Task: estimate the PBEsol result for a Co-on-Al substitution in w-AlN (charge +2) (remark: from a small supercell, whose images affect the defect strongly).
Answer: Co–N distance to the 4 nearest N neighbors 1.80 Å and Co–N stretching force constant for the 4 nearest N neighbors 11.0 eV/Å²